Simulation summary

When lead bismuth oxyiodide in I4mm is calculated with ensemble Monte Carlo (on r2SCAN's valleys corrected by HSE06), the fall of the electrons' velocity between the field of its maximum and twice that field is 27 %, the maximum drift velocity of electrons is 1.38 10⁷ cm/s, the field at which electrons reach 90% of their maximum velocity is 190 kV/cm, the electron mobility along the field by Monte Carlo is 100 cm²/(V s), the field at the electrons' peak velocity is 260 kV/cm and the mean energy of electrons at 100 kV/cm is 0.057 eV.
When CuYBaSe₃ in Cmcm is calculated with ensemble Monte Carlo (on r2SCAN's valleys corrected by HSE06), the fall of the electrons' velocity between the field of its maximum and twice that field is 28 %, the maximum drift velocity of electrons is 0.94 10⁷ cm/s, the field at which electrons reach 90% of their maximum velocity is 94 kV/cm, the electron mobility along the field by Monte Carlo is 89 cm²/(V s), the field at the electrons' peak velocity is 120 kV/cm and the mean energy of electrons at 20 kV/cm is 0.041 eV.
When PtGeS in Pca2₁ is calculated with ensemble Monte Carlo (on r2SCAN's valleys corrected by HSE06) (remark: with couplings borrowed from higher states), the fall of the electrons' velocity between the field of its maximum and twice that field is 15 %, the maximum drift velocity of electrons is 1.02 10⁷ cm/s, the field at which electrons reach 90% of their maximum velocity is 12 kV/cm, the electron mobility along the field by Monte Carlo is 1100 cm²/(V s), the mean energy of electrons at 100 kV/cm is 0.324 eV and the mean velocity of electrons over their first 50 nm at 100 kV/cm is 1.40 10⁷ cm/s.
We ran ensemble Monte Carlo (on r2SCAN's valleys corrected by HSE06) on SnGa₄O₈ in C2/m and found that its fall of the electrons' velocity between the field of its maximum and twice that field is 33 %, its maximum drift velocity of electrons is 2.57 10⁷ cm/s, its field at which electrons reach 90% of their maximum velocity is 340 kV/cm, its electron mobility along the field by Monte Carlo is 260 cm²/(V s), its field at the electrons' peak velocity is 460 kV/cm and its mean energy of electrons at 20 kV/cm is 0.042 eV.
When Cd₂CaAs₂ in P-3m1 is calculated with ensemble Monte Carlo (on r2SCAN's valleys corrected by HSE06), the fall of the electrons' velocity between the field of its maximum and twice that field is 24 %, the maximum drift velocity of electrons is 2.04 10⁷ cm/s, the field at which electrons reach 90% of their maximum velocity is 9.9 kV/cm, the electron mobility along the field by Monte Carlo is 2700 cm²/(V s), the field at the electrons' peak velocity is 14 kV/cm and the mean energy of electrons at 100 kV/cm is 0.863 eV.
When MgSnO3 in R3c is calculated with ensemble Monte Carlo (on r2SCAN's valleys corrected by HSE06), the fall of the electrons' velocity between the field of its maximum and twice that field is 28 %, the maximum drift velocity of electrons is 2.39 10⁷ cm/s, the field at which electrons reach 90% of their maximum velocity is 400 kV/cm, the electron mobility along the field by Monte Carlo is 260 cm²/(V s), the field at the electrons' peak velocity is 550 kV/cm and the mean energy of electrons at 300 kV/cm is 0.111 eV.
When defect chalcopyrite zinc gallium sulfide in I-4 is calculated with ensemble Monte Carlo (on r2SCAN's valleys corrected by HSE06), the fall of the electrons' velocity between the field of its maximum and twice that field is 23 %, the maximum drift velocity of electrons is 1.591 10⁷ cm/s, the field at which electrons reach 90% of their maximum velocity is 65 kV/cm, the electron mobility along the field by Monte Carlo is 360 cm²/(V s), the field at the electrons' peak velocity is 89 kV/cm and the mean energy of electrons at 100 kV/cm is 0.291 eV.
When YPS in P2₁/m is calculated with ensemble Monte Carlo (on r2SCAN's valleys corrected by HSE06), the fall of the electrons' velocity between the field of its maximum and twice that field is 42 %, the maximum drift velocity of electrons is 1.61 10⁷ cm/s, the field at which electrons reach 90% of their maximum velocity is 520 kV/cm, the electron mobility along the field by Monte Carlo is 82 cm²/(V s), the field at the electrons' peak velocity is 770 kV/cm and the mean energy of electrons at 300 kV/cm is 0.071 eV.